Computed values

| Formula | Symmetry | System | Functional | Remark | Result |
|---|---|---|---|---|---|
| KYSn2O6 | Amm2 | at 7.5 GPa | GLLB-SC | - | reciprocal of the direction-averaged inverse hole effective mass 1.813 mₑ |
| Bi3AlN4 | P-43m | - | DFT-PBE | without LO-TO splitting | highest optical phonon frequency at Γ 530 cm-1 |